Simulation summary

[DD-r2SCAN] InGaZnO4 (P2/m), Hg on Ga's site, with its cations ordered, net spin 1 μB at charge 0 and 0 μB at charge -1: transition level above valence band (0/-1) = 1.65 eV, transition level below conduction band (0/-1) = 2.43 eV
[one-shot HSE06 on r2SCAN+rVV10 orbitals and geometries] freestanding (111)-oriented HfO2 thin film 5 cation layers thick, cut from the ferroelectric orthorhombic Pca2_1 phase, P ∥ c, NH2⁻(ads) on the P+ face and H⁺(ads) on the P− face, 1 of each per 45 Å² cell (remark: not checked against measurements; sensitive to the arrangement of H): change in ionisation energy from the bare film (from the bulk band edge, mean of both faces) = -0.81 eV
[HSE06] wurtzite GaN with 18.8% Be on the cation sublattice compensated by V_N on 6.25% of N sites, unstressed single-domain crystal, disorder represented by a single Ga39Be9N45 quasirandom cell (remark: not checked against measurements): piezoelectric constant e33 = 0.76 C/m², piezoelectric constant e31 = -0.43 C/m², piezoelectric constant e15 = -0.24 C/m², piezoelectric constant e31,f of a clamped film = -0.63 C/m²
[r2SCAN] monoclinic ZrO2, point defect Rh_Zr, N↑ − N↓ equivalent to 1 μB at q = -4 and 0 μB at q = -5, higher-lying local minimum at q = -4 (remark: one charge is never the lowest (negative U); it has rearranged away from the named sites; a lower electronic state was found; one vibration describes it poorly; the carrier changes its orbital on the way; the host also self-traps holes; from an extrapolated curve; such barriers missed their lab check, and real ones can be far lower): classical capture barrier from the configuration-coordinate curves (hole capture at charge -5) = 2.11 eV
[LAK] B1 LuTe, r²SCAN geometry (remark: without dispersion, so weakly bound layers or chains may lie too far apart; the lattice has imaginary phonons at 295 K in one or more functionals): ballistic conductance per area (across the (001) plane) = 0.596 ×10¹⁵ S/m², ballistic conductance per area (across the (110) plane) = 0.663 ×10¹⁵ S/m², ballistic conductance per area (across the (111) plane) = 0.697 ×10¹⁵ S/m²
[r2SCAN+rVV10] amorphous SiO2 with a free OH density of 1.4 nm⁻², etch step (*O)3Si(OH) + HF(g) → (*O)3SiF + H2O(g) (HF replacing OH), scission of the 1.62 Å bond at the Si with starting Si-O bonds of 1.62, 1.64, 1.64 and 1.66 Å, in-plane cell area 1.45 nm² (remark: one patch of a glass that a learned potential made; one site of one small amorphous model; other bonds change too; the surface is metastable, as it has a lower form): length of the new Si-F bond in the product = 1.58 Å
[r2SCAN] amorphous oxide of Ga and Zn in the atomic ratio 1:5, H atom (of a hydroxyl; nearest O at 0.997 and 1.76 Å; its O has Zn at 1.92 Å (which has 4 O), Zn at 2.07 Å (4 O), Zn at 2.09 Å (4 O)) at interstitial H (charge +1; as a hydroxyl; nearest metals Zn at 2.3 Å, Zn at 2.4 Å, Zn at 2.5 Å, Zn at 2.7 Å and Zn at 3.0 Å) (remark: such values missed their lab check, which had only other elements; a learned potential made the glass): quadrupole coupling C_Q of ²H = 0.204 MHz, field-gradient asymmetry η = 0.03
[r2SCAN] an extra Co atom in amorphous HfSiO4, charge +2, mean over cells (remark: not checked against measurements; a learned potential made the glass): barrier to migrate 10 Å from its lowest site = 1.72 eV
[scalar-relativistic r2SCAN] H + Kr system (two neutral atoms in free space), lowest electronic state found, interaction energy divided by the bare nuclear Coulomb repulsion (remark: not checked against measurements): screening function (1.2 Å apart) = 0.0111, screening function (1.3 Å apart) = 0.00872, screening function (1.4 Å apart) = 0.00690, screening function (1.5 Å apart) = 0.00544, screening function (1.6 Å apart) = 0.00425, screening function (1.8 Å apart) = 0.00253
[one-shot HSE06 on r2SCAN+rVV10 orbitals and geometries] suspended 4-cation-layer-thick TiO2 membrane cut parallel to the (101) plane of anatase (I41/amd), cell: 2×1, cell area: 39 Å², HCl uptake: 2 per face per cell (remark: not checked against measurements; sensitive to the arrangement of H; the k-mesh can miss a band edge): ionisation energy (mean of both faces) = 8.74 eV
[LDA + Landauer transport] Co solute at the Σ13(510)[001] symmetric tilt grain boundary of fcc Cu, replacing Cu, 1.02 solute atoms per nm² (remark: the same calculation in r2SCAN missed its lab check on pure metals' clean boundaries; the functionals differ widely on the added resistance; what a magnetic solute adds depends strongly on the functional; may not be converged): specific resistance added to the clean boundary's = 0.091 fΩ m², specific resistance = 0.200 fΩ m², mean electron reflection probability = 18.5 %, Landauer conductance per area = 0.9236 ×10¹⁵ S/m²
[HSE06 (relaxed in HSE06)] N on O's site in amorphous In-Ga-Zn oxide (In:Ga:Zn = 4:2:3) (remark: a learned potential made the glass; not checked against measurements, and a related check on crystals missed): standard deviation over sites of the reaction energy of filling the O vacancy (from ½N2, charge 0 when empty and -1 when filled, Fermi level at the conduction band minimum) = 0.68 eV
[ωB97M-V//ωB97X-D3(BJ)] gas-phase dissociation SiMe(NMe2)2⁻ → Si(NMe2)2 + CH3⁻ (remark: not checked against measurements): dissociation energy at 0 K = 2.62 eV
[r2SCAN-D4/SMD//B3LYP-D4] the aqueous cleavage of the Si-Cl bond of SiH2(SiH3)-Cl (a cluster model of silicon after a halogen's etch) by water, 3 further explicit waters, in pure water, associative path (remark: this method missed its lab check; rough, as its top isn't a saddle): Gibbs energy barrier at 25 °C (largest rise from the reactants or any minimum reached first) = 23.3 kJ/mol, log10 of the Eyring rate per bond in s⁻¹ (25 °C, in pure water) = 8.7
[rev-vdW-DF2] adlayer of ZrCp on Si-terminated ZrSi2(021) (axes c < a < b), cell cross-section 1.53 nm^2 (remark: at best metastable in rev-vdW-DF2; a forced packing, past saturation): work function (6.6 per nm²) = 3.85 eV, mean Bader charge per adsorbate (6.6 per nm²) = 0.48 e
[r2SCAN + T-matrix and Boltzmann transport] 4H-SiC (P63mc), Hf on Si's site, 4H polytype, quasi-cubic (k) Si site, neutral, 1e20 defects/cm³, averaged over directions (remark: this method missed its lab check): lattice thermal conductivity at 300 K (free paths limited by boundaries to 20 nm) = 25.7 W/(m K), lattice thermal conductivity at 300 K (free paths limited by boundaries to 100 nm) = 53.9 W/(m K), lattice thermal conductivity at 300 K (free paths limited by boundaries to 1000 nm) = 80.9 W/(m K)